{"compound": "gas-phase reaction Hf(NHMe)(OMe)3 → HfH(OMe)3 + HN=CH2", "method": "transition-state theory on ωB97M(2)//PBE0-D3(BJ)", "remark": "not checked against measurements; the saddle lies below the separated products", "log10 k_uni (s⁻¹) in the high-pressure limit at 200 °C": -7.9, "log10 k_uni (s⁻¹) in the high-pressure limit at 300 °C": -4.3, "log10 k_uni (s⁻¹) in the high-pressure limit at 400 °C": -1.8}
{"compound": "gas-phase reaction Ca(OtBu)2 → Ca(OH)(OtBu) + Me2C=CH2", "method": "transition-state theory on ωB97M-V//PBE0-D3(BJ)", "remark": "not checked against measurements", "log10 k_uni (s⁻¹) in the high-pressure limit at 200 °C": -15.9, "log10 k_uni (s⁻¹) in the high-pressure limit at 300 °C": -10.8, "log10 k_uni (s⁻¹) in the high-pressure limit at 400 °C": -7.1}
{"compound": "gas-phase reaction Hf(OMe)3(OtBu) → Hf(OH)(OMe)3 + Me2C=CH2", "method": "transition-state theory on ωB97M-V//PBE0-D3(BJ)", "remark": "not checked against measurements", "log10 k_uni (s⁻¹) in the high-pressure limit at 200 °C": -14.8, "log10 k_uni (s⁻¹) in the high-pressure limit at 300 °C": -9.8, "log10 k_uni (s⁻¹) in the high-pressure limit at 400 °C": -6.3}
{"compound": "the gas-phase reaction BMe2(nBu) → BHMe2 + C4H8", "system": "C4H8: 1-butene", "method": "transition-state theory on CCSD(T)//PBE0-D3(BJ)", "remark": "not checked against measurements", "log10 k_uni (s⁻¹) in the high-pressure limit at 200 °C": -2.5, "log10 k_uni (s⁻¹) in the high-pressure limit at 300 °C": 0.1, "log10 k_uni (s⁻¹) in the high-pressure limit at 400 °C": 2.0}